Simulation summary

We ran HSE06 on ScBO3 (C2/c, no. 15) and found that its calculated minimum direct band gap is 6.29 eV.

We ran HSE06 on AgGe2SbTe4 (R3m) and found that its calculated minimum direct band gap is 0.90 eV.